bare TiN(100) surface, reaction [C4H10N]* + Mo(CO)6 → [C4H10N]Mo(CO)5* + CO at a full inhibitor layer of butylamine (bound by BuNH2 → C4H10N* + ½ H2; 5.6 per nm²), 1.78 nm² cell
functional: rev-vdW-DF2//r2SCAN+rVV10
remark: not checked against measurements; from a constrained structure, not a true saddle; its electronic state is in doubt
barrier height measured from the adsorbed state: 4.13 eV

(-111) facet of monoclinic HfO2 bearing 2.3 terminal and 6.9 bridging chlorine atoms per square nanometer, reaction Cl* + MoO2Cl2 → MoO2Cl3* (bound by one of its O in the place of that Cl), 1.31 nm² cell
functional: ωB97M-V//r2SCAN+rVV10
remark: r2SCAN+rVV10 missed its lab check on barriers; includes the strain of a crowded layer
barrier height measured from the adsorbed state: 0.65 eV
ΔETS (vs. separated reactants): 0.13 eV

clean Ru(0001), reaction Ru(dmpd)2 → C14H21Ru* + H* (by C-H scission; Ru(dmpd)2 = bis(2,4-dimethylpentadienyl)ruthenium) at a full inhibitor layer of (dimethylamino)trimethylsilane (bound by SiMe3(NMe2) → SiC5H14N* + ½ H2; 1.9 per nm²), 1.57 nm² cell
functional: optB88-vdW//r2SCAN+rVV10
remark: not checked against measurements; an unconfirmed saddle; the inhibitors move aside, over an unknown barrier
barrier height measured from the adsorbed state: 1.70 eV

amorphous MoO3 with 4.1 × 10¹⁴ OH/cm² (model of Mo native oxide), reaction C6H11* + H2O → C6H12O + H* at a full inhibitor layer of 3-hexyne (bound by hexyne + H* → C6H11*; 2.7 per nm²), 1.46 nm² cell
functional: r2SCAN+rVV10
remark: this method missed its lab check on layers' densities and losses; a higher saddle may lie on the way; an unconfirmed saddle; one patch of a glass that a learned potential made
barrier height measured from the adsorbed state: 1.91 eV
ΔETS (vs. separated reactants): 0.94 eV